Computed values

Hf2ZrMoC4 (010) surface (space group C2/m, no. 12), 6.5 Å film | PET-OMat-S (machine-learned potential) | surface formation energy: 2.75 J/m2
Ga3PAsSb (010) surface (space group Imm2, no. 44), 8.1 Å film | DFT (PBEsol) | electron affinity (EA): 4.08 eV
Al2Cu (space group P2/m) | r2SCAN meta-GGA | electronic density of states near the Fermi level (within about 0.2 eV): 0.273 states/eV per atom
NbW3Se3STe4 (space group Pm, no. 6) | PBE+D3(BJ) | formation energy: -0.40 eV/atom